DFT results

At the RPBE level, Zn substituting for Ru at the Σ5 (310)[001] symmetric tilt grain boundary in RuAl with the CsCl structure (area per solute atom of 0.84 nm²) (remark: not checked against measurements) shows a solute binding energy at the most stable site relative to a substitutional site in bulk RuAl, negative if bound of -0.59 eV.

According to DFT (r2SCAN), Cl substituting for Ru at the metastable form of the coincidence interface of RuAl(110) with O-terminated α-quartz SiO2(0001) (substitutional solute on the Ru sublattice at 1.0 Å from the interfacial plane, 1.26 nm² per solute, 10:6 supercell matching, rotation 0°, in-plane strain in SiO2 of 1.1% and -1%) (remark: not checked against measurements; an idealized interface, with no sites tried inside the SiO2; the partner has distorted; the clean interface may be only metastable; a lower, rearranged form isn't counted; the host has moments that may be an artifact; the interface was relaxed in a higher electronic state; the solute relaxes over 1 Å off that site) has a bulk-to-segregation-site energy difference for the solute, substitutional in bulk RuAl as reference (negative = exothermic segregation) of -4.05 eV.

At the DFT (r2SCAN) level, S substituting for Al at the RuAl(110)/Si-terminated 3C-SiC(111) coincidence interface (1 solute per 1.64 nm², 13:20 surface unit cell match, twist angle 16.1°, SiC strain 0.8% and -1.3%) (remark: not checked against measurements; an idealized interface, with no sites tried inside the SiC; the host has moments that may be an artifact) shows a solute binding energy at the most stable site relative to a substitutional site in bulk RuAl, negative if bound of -1.07 eV.